Al3Zr4 (P6/mmm), added Zr atom, having taken the site of one Al, which it pushed off / PBEsol + dilute-defect thermodynamics (remark: not checked against measurements) / effective energy of formation of the defect at low temperature, stoichiometric crystal 4.70 eV
surface reaction CHCF_ads → CCF_ads + H_ads on single-crystal Ir(100) / rev-vdW-DF2 / carbon-hydrogen distance in the activated complex (bond being broken) 1.51 Å / imaginary frequency of the transition state (magnitude, rigid slab) 868 1/cm / total net Bader charge of the adsorbed species in the TS geometry -0.45 e / change in forward activation energy on including zero-point energy -0.15 eV
polar orthorhombic (Pca21) Hf0.5Zr0.5O2 with La on 3.12% of the cation sites and H on 1.56% of the anion sites, stress-free, one quasi-random Zr16Hf15LaO63H cell, uniform polarization reversal with oxygen crossing the cation planes, through Pbcm / r2SCAN+rVV10 (remark: not checked against measurements) / ferroelectric switching barrier 144.8 meV per formula unit / ΔE between final and initial polarization states, E_final − E_initial, with dopants kept on their original sites 1.0 meV per formula unit / spontaneous polarisation along c, taken as half the switched charge 66.5 μC/cm²
RuOF4* → RuF4* + O* on Ru(0001) precovered with 11.8 Si/nm², 1.02 nm² cell / harmonic transition-state theory on rev-vdW-DF2 (remark: this method missed its lab check on clean surfaces' barriers; the layer has a lower arrangement that the search missed; the surface itself rearranges; no saddle was found on the path; may be too fast, as any rise to the separated fragments isn't counted; further bonds break past the saddle) / base-10 logarithm of the reactive sticking coefficient at 300 °C 0.0
wurtzite GaN alloyed with Zn and Hf at 8.33% and 8.33% of the cation sites, respectively, (0001) film at +2% biaxial strain, one quasi-random Ga40Zn4Hf4N48 cell, uniform polarization reversal through the layered hexagonal structure / r2SCAN+rVV10 (remark: this method missed its lab check; real films switch at far lower fields) / intrinsic coercive field for forward switching, from the steepest slope of the energy path 29.9 MV/cm / intrinsic Ec from the steepest slope of the path (backward) 30.0 MV/cm
zincblende GaAs, complex of a Mg dopant on a Ga site and an As vacancy, charge 0, atom: Ga with 3 As at 2.53 to 2.54 Å and 1 Mg at 3.15 Å, 2.0 Å from the defect / PBEsol ΔSCF on r2SCAN geometries (remark: such values missed their lab check, which had only other elements; one k-point can split like atoms by about 0.3 eV) / ΔEB(Ga 2p) relative to the perfect crystal -0.26 eV
gas-phase reaction WO(OH)2Cl2 + H2O → WO(OH)3Cl + HCl / r2SCAN-D4//ωB97X-D3(BJ) (remark: the same calculation in ωB97M-V missed its lab check on activation energies; the saddle lies below the separated products) / activation enthalpy at 298 K relative to the separated reactants on the singlet surface -10.2 kJ mol⁻¹
unpassivated clean GaAs(110) surface, reaction Ga(CH3)3(g) → Ga(CH3)2* + CH3* (dissociative adsorption; Ga(CH3)2 goes to the As atom and CH3 to the Al atom) at two bonded surface atoms (bare Al and bare As), 1.35 nm² cell / HSE06-D3(BJ)//r2SCAN+rVV10 (remark: not checked against measurements) / reaction energy from separated reactants to product -1.91 eV
gaseous Hf(SiH3)(NMe2)3, name: tris(dimethylamido)(silyl)hafnium / G0W0@ωB97X-D3(BJ)//ωB97X-D3(BJ) (remark: not checked against measurements) / binding energy of occupied level 1, counted from the highest, with levels of like energy grouped 8.3 eV / binding energy of occupied level 2, counted from the highest, with levels of like energy grouped 8.5 eV / binding energy of occupied level 3, counted from the highest, with levels of like energy grouped 8.6 eV / binding energy of occupied level 4, counted from the highest, with levels of like energy grouped 11.2 eV / binding energy of occupied level 5, counted from the highest, with levels of like energy grouped 11.4 eV / binding energy of occupied level 6, counted from the highest, with levels of like energy grouped 13.2 eV
Mo (Im-3m), ordered alloy with V on 1 of 16 Mo sites, neutral Mo15V cell of symmetry Pm-3m / r2SCAN (remark: good to about 1 Å³) / volume change per V atom relative to the pure host -2.3 Å^3
the reaction Zr(C2H5)I3* → Zr(C2H4)I3* + H* on Al-terminated D023-ZrAl3(110) / harmonic transition-state theory on rev-vdW-DF2 (remark: this method missed its lab check on barriers; the barrier may be too low, as DFT didn't follow the whole path) / log10 of the forward rate constant in s⁻¹ at 200 °C 6.8 / log10 of the forward rate constant in s⁻¹ at 300 °C 7.9 / log10 of the forward rate constant in s⁻¹ at 400 °C 8.7 / log10 of the backward rate constant in site⁻¹ s⁻¹ at 300 °C and unit coverages 7.0
monoclinic HfO2 (P2_1/c), complex of a Si dopant on a Hf site and a Si dopant on a Hf site, charge -1, spin 1/2, about C1 symmetry, nucleus: Si with 3 O at 1.67 to 1.70 Å, part of the defect and with the most spin / PBEsol on HSE06 geometries (remark: this charge is never the stable one) / spin-up minus spin-down electron count in the atom's Voronoi cell 0.562 electrons
InAl3As4 (P-43m), Pd on In's site, an ordered alloy / HSE06 / full width at half maximum of the emission band at 300 K for electron capture at charge 0 0.24 eV
HfSiO4 (I41/amd), Ag on Si's site / r2SCAN (remark: the spin is unsure) / Ag site-projected magnetic moment inside the PAW augmentation sphere, defect charge -2 0.45 μ_B
OH-terminated α-cristobalite SiO2(101) with 4.9 single Si-OH groups per nm², band of the Si-O stretch of OH bonded to Si (mixed with the bend of OH bonded to Si; motion of the slab's own bonds; 5 modes per cell) at the reacting site before the step O-H* + Hf(NEt2)4 → O-Hf(NEt2)3* + HNEt2, 1.6 nm² cell / rev-vdW-DF2 / mean length of the bonds involved in the stretch 1.644 Å
aqueous cleavage of the Si-O bond of Si(OH)3-OC(O)CH3 (a cluster model of deposited SiO2) by water (helped by H3PO4), 3 further explicit waters, etchant at 1 mol/L, associative path / PBE0-D3(BJ)/SMD//B3LYP-D4 (remark: this method missed its lab check) / overall free-energy barrier ΔG‡ (25 °C, largest climb from the reactants or any earlier minimum) 39.6 kJ mol⁻¹ / decadic logarithm of the Eyring–Polanyi rate per bond in s⁻¹ at 25 °C with etchant at 1 mol dm⁻³ 5.9